Simulation summary

BaAg intermetallic (Pnma); DFT-r2SCAN (remark: without LO-TO splitting); highest zone-center phonon 94 cm-1
manganese vanadium selenide MnV2Se4 (C2/m), at 300 kelvin; DFT-r2SCAN; cubic forces at classical thermal displacements percent of harmonic 18; four phonon percent of heat carrying phonons scattering 6; tunnelling percent of conductivity 3
orthorhombic ZnCl2; r2SCAN+rVV10 and r2SCAN; elastic constant (C44) 9.9 GPa; elastic constant (C55) 6.5 GPa; elastic constant (C66) 11.0 GPa
SnAgAsTe3 (P2_1/m); r2SCAN with spin–orbit coupling (remark: The undoped crystal's own electrons and holes change the coefficient by 10 μV/K or more up to 10¹⁹ per cm³ at 600 K and up to 10²⁰ at 900 K, and the second set's often at heavier doping and lower temperature too. Those values, of which some even have their sign reversed, hang on the gap, and on giving electrons and holes the same relaxation time. r2SCAN usually makes a gap too narrow. HSE06 gives these bands a gap of 0.54 eV); undoped conductivity over relaxation time (300 K) 0.0052 ×10¹⁸ per Ω m s; undoped conductivity over relaxation time (600 K) 0.48 ×10¹⁸ per Ω m s; undoped conductivity over relaxation time (900 K) 2.6 ×10¹⁸ per Ω m s